DFT results

Compound & Space group & Theory & Result \\
\hline
AgMgInSe$_3$ & Cm, No. 8 & the study of doping limits (r²SCAN+rVV10, against HSE06's band edges) & n-type doping limit below the conduction-band bottom 0.02 eV; p-type doping limit above the valence-band top 0.27 eV; higher doping limit 0.27 eV \\
Rb3I2Br & Immm & the study of doping limits (r²SCAN+rVV10, against HSE06's band edges) & n-type doping limit below the conduction-band bottom -0.51 eV; p-type doping limit above the valence-band top 0.08 eV \\
wurtsalt ZnZrN$_2$ & - & the study of doping limits (r²SCAN+rVV10, against HSE06's band edges) & n-type doping limit below the conduction-band bottom 1.03 eV; p-type doping limit above the valence-band top 1.12 eV \\
MgZnSnO$_4$ & Imma, No. 74 & the study of doping limits (r²SCAN, against HSE06's band edges) & n-type doping limit below the conduction-band bottom -0.29 eV; p-type doping limit above the valence-band top 1.77 eV; lower doping limit -0.29 eV \\